Simulation summary

Crystal, Symmetry, Functional, Result
C6H6NO5P, Fdd2, r2SCAN+rVV10, nearest neighbours (H–O) 1.02 Å; nearest neighbours (H–N) 1.06 Å; nearest neighbours (C–H) 1.08 Å; nearest neighbours (C–O) 1.22 Å; nearest neighbours (C–C) 1.38 Å; nearest neighbours (P–O) 1.49 Å
orthorhombic GaScBa₂O₅, #74, r²SCAN, quadrupole coupling size (Sc) 26.3 MHz; highest NQR line (Sc) 5.61 MHz; field gradient Vzz (Ga) -8.80 ×10²¹ V/m²; field gradient's asymmetry (Ga) 0.03; quadrupole coupling size (Ga) 36.4 MHz; highest NQR line (Ga) 18.2 MHz